Simulation summary

| compound | space group | system | method | remark | result |
|---|---|---|---|---|---|
| decomposition of SiH2Cl2* to SiH2Cl* + Cl* over silicon-terminated Mo3Si(110) with preadsorbed molybdenum (17.7 atoms/nm²) | - | slab area 1.35 × 10⁻¹⁴ cm² per cell | rev-vdW-DF2 | a reactant or product has no intact minimum; further bonds break past the saddle | Cl-Si bond length in the transition state (breaking bond) 2.19 angstrom; rigid-slab imaginary frequency at the first-order saddle point, given as a positive number 149 cm-1; net Bader charge of the adsorbate at the transition state -0.27 e; ZPE correction to the forward barrier -0.02 eV |
| HZO | #7 | Mg dopant on a Hf site adjacent to a W dopant on a Hf site, polar orthorhombic phase, Hf and Zr in alternate (001) planes, charge -2, spin 1, about C1 symmetry, nucleus: O with 1 W at 2.09 Å, 2 Zr at 2.16 to 2.25 Å and 1 Hf at 2.24 Å, 2.09 Å from the atom with the most spin | HSE | the sign means little, as η is near 1 | ¹⁷O quadrupolar coupling constant CQ 1.52 MHz; quadrupolar asymmetry parameter ηQ 0.90 |
| interstitial La in a-SiOₓ with stoichiometry parameter x = 1.75 | - | +1 charge state, average over supercells | r²SCAN | the glass is a bond-switching model | total spin magnetic moment at the initial NEB endpoint 0.0 μB; La nearest-neighbor distance before migration 2.13 angstrom; network deformation energy of the glass in the initial configuration of the diffusion hop 8.68 eV |
| Ag substituting for one Ni atom at a depth of 1.6 Å in Ni/Si-terminated NiSi(010) | - | lattice parameters b < a < c | RPBE on rescaled rev-vdW-DF2 geometries | the same calculation in rev-vdW-DF2 missed its lab check on pure metals; metastable, as the impurity lies lower away from the site | Ag_Ni defect formation energy (μ_Ag from solid Ag, μ_Ni from ferromagnetic bulk Ni) 2.27 eV; segregation energy relative to the equivalent site 5.0 Å below the surface (negative if this site is favored) -0.08 eV |
| reaction IrCp(CO)2* → Ir(CO)2* + (Cp)* on Ir(111) precovered with 5.0 O per nm² | - | slab area 1.61 × 10⁻¹⁴ cm² per cell | harmonic transition-state theory on rev-vdW-DF2 | this method missed its lab check on clean surfaces' barriers; DFT didn't follow the whole path; may be too fast, as any rise to the separated fragments isn't counted | decadic logarithm of the reactive sticking coefficient at 300 °C in the absence of blocking by the layer 0.0 |
| P21/c-phase HfO2 doped with strontium (3.12% of cations), with oxygen vacancies on 1.56% of oxygen sites for charge compensation and on another 3.12% without compensation | - | stress-free, Hf31SrO61 SQS supercell, one configuration | DFT-LDA | not checked against measurements | relative energy (polar Pca2_1 phase = 0) -28.2 meV per formula unit |
| incoming Zn atom adsorbed on Rh(111) with 15.9 Zn per nm² already on the surface | - | slab area 1.01 × 10⁻¹⁴ cm² per cell | rev-vdW-DF2 | - | shortest bond from adsorbate Zn to surface Zn 2.63 angstrom |
| InGaZnO4 in a low-density amorphous state at 5.53 g/cm³ | - | O atom (bonded to 1 In and 3 Zn; 3.54 Å from the defect) at interstitial H (charge +1; as a hydroxyl; nearest metals Ga at 2.3 Å, Zn at 2.3 Å, Zn at 2.7 Å, Ga at 2.8 Å and In at 3.0 Å) | HSE06 on r2SCAN geometries | such values missed their lab check; a learned potential made the glass | ¹⁷O QCC (C_Q) -1.65 MHz |
| sapphire (alumina) | - | C dopant on an Al site adjacent to a vacant Al site, charge +3, spin 5/2, about C1 symmetry, nucleus: O with 3 Al at 1.86 to 1.94 Å, 8.9 Å from the atom with the most spin, mean of 2 alike | PBEsol on HSE06 geometries | - | ¹⁷O isotropic hyperfine coupling constant -4.89 MHz; axial component of the ¹⁷O hyperfine tensor, (A∥ − A_iso)/2 -17.5 MHz; ¹⁷O quadrupolar coupling constant CQ -8.38 MHz; site spin magnetisation (Voronoi-cell integration) 0.578 electrons |
| platinum dialuminide | #225 | fluorite structure, strained along the (110) plane normal with transverse dimensions clamped | r²SCAN | - | Pt-Al bond length (most elongated bond of this type) under a tensile strain of 0% 2.554 angstrom; Pt-Al bond length (most elongated bond of this type) under a tensile strain of 1.2% 2.569 angstrom; Pt-Al bond length (most elongated bond of this type) under a tensile strain of 3% 2.593 angstrom; Pt-Al bond length (most elongated bond of this type) under a tensile strain of 6% 2.635 angstrom; Pt-Al bond length (most elongated bond of this type) under a tensile strain of 9% 2.682 angstrom; Pt-Al bond length (most elongated bond of this type) under a tensile strain of 12% 2.732 angstrom |
| O3 adsorbed on bare 4H-SiC(11-20) | - | coverage 0.93 per nm², intact | rev-vdW-DF2//r2SCAN+rVV10 | the same calculation in r2SCAN+rVV10 missed its lab check; at best metastable, as a reacted form is lower in r2SCAN+rVV10 | binding energy to the surface (negative if bound) -4.21 eV |
| an antiparallel bilayer of GaSe-type AlSe on PtSe2 sliding from AbC AccA to AbC BaaB stacking | - | sites lettered from the bottom, anions in capitals, strained to a common lattice | HSE06-D3(BJ) on r2SCAN+rVV10 geometries | not checked against measurements | change in the vacuum-to-vacuum electric potential difference, top minus bottom -68.6 mV; half the magnitude of the change in 2D out-of-plane polarization on switching 0.304 pC/m |